DFT results

The (10-13) surface of SrAg2Se2 (P-3m1) was studied in DFT (r2SCAN), where its surface formation energy equals 0.41 J m-2.
The (102) surface of La2FeO5 (P21/c) was studied in DFT (r2SCAN), where its surface formation energy equals 0.54 J m-2.
Within DFT (r2SCAN), the (101) surface of Ca16Ge15O46(CO2) (P-1) is found to have a surface formation energy of 0.97 J m-2.
The (111) surface of Zr3SnMo8O32 (C2) was studied in DFT (r2SCAN), where its surface formation energy equals 0.62 J m-2.
The (100) surface of FeRh6In3 (P21/m) was studied in DFT (r2SCAN), where its surface formation energy equals 1.67 J m-2.
The (01-12) surface of pyrophanite (MnTiO3) (R-3) was studied in r2SCAN+U, where its surface formation energy equals 1.18 J m-2.
Within DFT (r2SCAN), the (113) surface of MgZrIn (Amm2) is found to have a surface formation energy of 1.29 J m-2.
Within r2SCAN+rVV10, the (100) surface of SnTe (Pnma) is found to have a surface formation energy of 0.25 J m-2.
The (101) surface of Hf2Cr2C3 (C2/m) was studied in DFT (r2SCAN), where its surface formation energy equals 2.12 J m-2.
The (110) surface of ordered Ge0.75Si0.25 (P-4m2) was studied in r2SCAN+rVV10, where its surface formation energy equals 1.46 J m-2.
Within DFT (r2SCAN), the (31-2) surface of Ni4GaGe3 (Cm) (no spin) is found to have a surface formation energy of 1.48 J m-2.
The (100) surface of Cu2CdSiTe2S2 (C2) was studied in DFT (r2SCAN) (remark: may be polar), where its surface formation energy equals 0.77 J m-2.
The (311) surface of C15 NdIr2 was studied in DFT (r2SCAN), where its surface formation energy equals 1.94 J m-2.
Within DFT (r2SCAN), the (112) surface of AgMg2AlS4 (I-42m) is found to have a surface formation energy of 0.76 J m-2.
Within r2SCAN+rVV10, the (110) surface of Ga8BiAs7 (F-43m) is found to have a surface formation energy of 0.75 J m-2.
The (110) surface of ZrV47N24 (Cm) was studied in DFT (r2SCAN), where its surface formation energy equals 2.98 J m-2.
Within DFT (r2SCAN), the (210) surface of Cu2MnTe2 (F-43m) (remark: perhaps lowered by a distortion) is found to have a surface formation energy of 0.50 J m-2.
Within DFT (r2SCAN), the (211) surface of α-Ta5Si3 (I4/mcm) is found to have a surface formation energy of 2.52 J m-2.
Within r2SCAN+rVV10, the (1-10) surface of In7WSe20 (P1) is found to have a surface formation energy of 0.15 J m-2.
The (10-10) surface of Sc2Cu17 (R-3m) was studied in DFT (r2SCAN), where its surface formation energy equals 1.58 J m-2.
The (100) surface of Rb3Bi2I6Br3 (P21/c) was studied in r2SCAN+rVV10, where its surface formation energy equals 0.19 J m-2.
Within DFT (r2SCAN), the (111) surface of ZrBe8Sn7As12P4 (P1) is found to have a surface formation energy of 0.96 J m-2.
Within r2SCAN+rVV10, the (010) surface of RbBiCdTe3 (Cmcm) is found to have a surface formation energy of 0.28 J m-2.
Within DFT (r2SCAN), the (112) surface of La2Ni4GeSb3 (P-4m2) (non-spin-polarized) is found to have a surface formation energy of 1.01 J m-2.
The (0001) surface of 1T-TaS2 (P-3m1) was studied in r2SCAN+rVV10, where its surface formation energy equals 0.20 J m-2.
The (0001) surface of Ba3SrSb2O9 (P63/m) was studied in DFT (r2SCAN) (remark: may be polar), where its surface formation energy equals 1.58 J m-2.
Within DFT (r2SCAN), the (111) surface of TiMoB2 (Amm2) is found to have a surface formation energy of 3.20 J m-2.
The (001) surface of TmNi3Zn9 (C2/m) (non-spin-polarized) was studied in DFT (r2SCAN), where its surface formation energy equals 1.32 J m-2.
Within r2SCAN+rVV10, the (10-13) surface of Y4SnN3 (P63/mmc) (remark: perhaps lowered by a distortion) is found to have a surface formation energy of 1.73 J m-2.
Within DFT (r2SCAN), the (010) surface of ScPd3Sn (Cmcm) is found to have a surface formation energy of 1.43 J m-2.
Within r2SCAN+rVV10, the (011) surface of NaTeF5 (Pnma) (remark: perhaps lowered by a distortion) is found to have a surface formation energy of 0.36 J m-2.
Within DFT (r2SCAN), the (010) surface of AgCd2InS4 (Cm) is found to have a surface formation energy of 0.41 J m-2.